DFT results

## gas-phase reaction Ga(dmp) → Ga + dmp, dmp: 3-dimethylaminopropyl
PBE0-D3(BJ) results
Ga-L bond length in the reactant (L = leaving ligand, bound through C): 2.073 Å
Ga-L bond length in the reactant (L = leaving ligand, bound through N): 2.368 Å
total Wiberg-Mayer bond index to the leaving ligand: 1.20
Bader charge of the leaving ligand in the reactant: -0.47 e
non-ZPE-corrected dissociation energy to fragments in their unrelaxed geometries: 337 kJ/mol

## aqueous-phase reaction between HF and SiH2(SiH3)2 forming SiH2F(SiH3) and SiH4, undissociated molecules at 1 mol/L in pure water, no explicit solvent
PBE0-D3(BJ)/SMD//B3LYP-D4 results
remark: checked against only a few measurements; the continuum hydrates HF too weakly
reaction free energy at 25 °C: -81.4 kJ/mol